formula; symmetry; case; theory; remark; surface energy per unit area [J m⁻²]
LaIr2PdAl4; R-3m; (10-10) slab, 3.7 Å slab; HISS; doubtful: it includes the strain energy of another functional's geometry; 1.73